DFT results

At the r2SCAN+rVV10//rev-vdW-DF2 level, the CHCHO + O → CHCO + OH reaction with all species adsorbed on Ir(100) (remark: not checked against measurements) shows a reaction energy with each species adsorbed separately of -0.16 eV. At the rev-vdW-DF2 level, fluorine loss from adsorbed MoF5 (MoF5* → MoF4* + F*) on the Mo/Si-terminated (110) slab of tetragonal MoSi2 (remark: this method puts whole depositions too far uphill) shows a reaction energy with each species adsorbed separately of -0.61 eV.